First-principles data

AlSb in P42/mnm was studied in r2SCAN+rVV10, where its average vibrational frequency of the aluminum atoms equals 273 cm⁻¹ and its average vibrational frequency of the antimony atoms equals 117 cm⁻¹.

Within r2SCAN meta-GGA, monoclinic Cu2ZnSiSe3S in Cm, #8 is found to have an average vibrational frequency of the copper atoms of 122 cm⁻¹, an average vibrational frequency of the zinc atoms of 137 cm⁻¹, an average vibrational frequency of the silicon atoms of 353 cm⁻¹, an average vibrational frequency of the selenium atoms of 165 cm⁻¹ and an average vibrational frequency of the sulfur atoms of 279 cm⁻¹.

FrOs2O6 in Fd-3m was studied in r2SCAN meta-GGA, where its average vibrational frequency of the francium atoms equals 47 cm⁻¹, its average vibrational frequency of the osmium atoms equals 188 cm⁻¹ and its average vibrational frequency of the oxygen atoms equals 422 cm⁻¹.

Within r2SCAN+U, triclinic AgCr(PO4)2 in P-1, #2 is found to have an average vibrational frequency of the silver atoms of 119 cm⁻¹, an average vibrational frequency of the chromium atoms of 336 cm⁻¹, an average vibrational frequency of the phosphorus atoms of 597 cm⁻¹ and an average vibrational frequency of the oxygen atoms of 504 cm⁻¹.

Within r2SCAN meta-GGA, hexagonal Ba3CrN3 in P63/m, #176 is found to have a phonon band centre of 265 cm⁻¹, a first-moment Debye temperature of 508 K, a largest frequency gap in the phonon band structure of 427 cm⁻¹, a zero-point energy of 49.2 meV atom⁻¹ and a cv at 298 K of 0.290 J/(g K).

Within r2SCAN meta-GGA, tetragonal SrCaMo2O8 in I-4m2, #119 is found to have an average vibrational frequency of the strontium atoms of 150 cm⁻¹, an average vibrational frequency of the calcium atoms of 177 cm⁻¹, an average vibrational frequency of the molybdenum atoms of 296 cm⁻¹ and an average vibrational frequency of the oxygen atoms of 420 cm⁻¹.

Ca2LaTaO6 in Pc was studied in r2SCAN meta-GGA, where its average vibrational frequency of the calcium atoms equals 226 cm⁻¹, its average vibrational frequency of the lanthanum atoms equals 129 cm⁻¹, its average vibrational frequency of the tantalum atoms equals 175 cm⁻¹ and its average vibrational frequency of the oxygen atoms equals 397 cm⁻¹.

Within r2SCAN meta-GGA, tetragonal ruthenium sesquisilicide is found to have an average vibrational frequency of the ruthenium atoms of 221 cm⁻¹ and an average vibrational frequency of the silicon atoms of 304 cm⁻¹.

tetragonal LiAgMnI4 in I-4, #82 was studied in r2SCAN+U+rVV10, where its average vibrational frequency of the lithium atoms equals 286 cm⁻¹, its average vibrational frequency of the silver atoms equals 68 cm⁻¹, its average vibrational frequency of the manganese atoms equals 152 cm⁻¹ and its average vibrational frequency of the iodine atoms equals 73 cm⁻¹.

Within r2SCAN+U, cubic cesium manganese trifluoride in Pm-3m, #221 is found to have an average vibrational frequency of the cesium atoms of 84 cm⁻¹, an average vibrational frequency of the manganese atoms of 190 cm⁻¹ and an average vibrational frequency of the fluorine atoms of 227 cm⁻¹.

Ni3Sn4 in R-3m was studied in r2SCAN meta-GGA, where its average vibrational frequency of the nickel atoms equals 176 cm⁻¹ and its average vibrational frequency of the tin atoms equals 122 cm⁻¹.

Within r2SCAN+rVV10, triclinic BaAuS6 in P-1, #2 is found to have an average vibrational frequency of the barium atoms of 77 cm⁻¹, an average vibrational frequency of the gold atoms of 100 cm⁻¹ and an average vibrational frequency of the sulfur atoms of 233 cm⁻¹.

Within r2SCAN meta-GGA, rhombohedral Ag6SbF12 in R-3, #148 is found to have a phonon band centre of 197 cm⁻¹, a first-moment Debye temperature of 379 K, a largest frequency gap in the phonon band structure of 172 cm⁻¹, a zero-point energy of 36.7 meV atom⁻¹ and a cv at 298 K of 0.427 J/(g K).

cubic spinel ZIS was studied in r2SCAN meta-GGA, where its average vibrational frequency of the zinc atoms equals 133 cm⁻¹, its average vibrational frequency of the indium atoms equals 120 cm⁻¹ and its average vibrational frequency of the sulfur atoms equals 249 cm⁻¹.

BaLaAgSe2S in Cmcm was studied in r2SCAN+rVV10, where its average vibrational frequency of the silver atoms equals 89 cm⁻¹, its average vibrational frequency of the barium atoms equals 79 cm⁻¹, its average vibrational frequency of the lanthanum atoms equals 113 cm⁻¹, its average vibrational frequency of the selenium atoms equals 126 cm⁻¹ and its average vibrational frequency of the sulfur atoms equals 221 cm⁻¹.

Ca2PtScO6 in P21/c was studied in r2SCAN meta-GGA, where its phonon band centre equals 333 cm⁻¹, its first-moment Debye temperature equals 638 K, its largest frequency gap in the phonon band structure equals 114 cm⁻¹, its zero-point energy equals 61.9 meV atom⁻¹ and its cv at 298 K equals 0.475 J/(g K).